Calculated properties

crystal	symmetry	system	theory	(V − V0)/V0 [%]
KLiSn4Cl10	I422	P = 3 GPa	r2SCAN meta-GGA	-11.80
Mn2Ga5	P4/mbm	P = 3 GPa	DFT (PBEsol)	-2.381
HfSnO4	P-4m2	P = 6 GPa	r2SCAN meta-GGA	-3.023
FePdPt2Ni4	P-4m2	P = 3 GPa	DFT (PBEsol)	-1.259
TaRu	P4/mmm	at 4 GPa	r2SCAN meta-GGA	-1.432
Ni2AuSn4	R-3m	at 4 GPa	r2SCAN meta-GGA	-3.543
gallium(III) sulfide	R-3m	P = 4.5 GPa	r²SCAN+D3(BJ)	-7.793
NiAu3In	I4mm	at 20 GPa	r2SCAN meta-GGA	-10.37
TaMoRh2	P4/mmm	P = 5 GPa	r2SCAN meta-GGA	-1.753
xenon	P6_3/mmc	P = 3 GPa	HSE06+D3	-37.13
NiBiNO	P4/nmm	at 12 GPa	r2SCAN meta-GGA	-8.665
chalcopyrite silver gallium selenide	-	P = 2 GPa	HSE06 hybrid DFT	-3.299
V2Sn3Se10	P-3m1	P = 8 GPa	r²SCAN+D3(BJ)	-13.53
silicon ditelluride	I4/mcm	P = 4.5 GPa	r2SCAN meta-GGA	-8.183
In4Al2N3Sb3	P3m1	P = 1.5 GPa	r²SCAN+rVV10	-2.721
Cu6Ge	R-3m	P = 4 GPa	r2SCAN meta-GGA	-2.474
YBa2Ag3O6	P4/mmm	P = 16 GPa	r2SCAN meta-GGA	-12.45
BaAl2SnO6	P4/mmm	P = 8 GPa	r2SCAN meta-GGA	-3.878
Ti2Bi	I4/mmm	P = 2 GPa	r2SCAN meta-GGA	-2.326
V5Se4	I4/m	P = 12 GPa	r2SCAN meta-GGA	-8.160
RbNiO6I	P312	P = 4.5 GPa	HSE06 hybrid DFT	-6.895
Ce2GeCl2	P-3m1	at 4 GPa	rev-vdW-DF2	-10.05
Ga4Al3As7	R3	P = 6 GPa	HSE06 hybrid DFT	-6.693
Hf2Zr2NbS10	P3m1	P = 1 GPa	r²SCAN+D3(BJ)	-2.679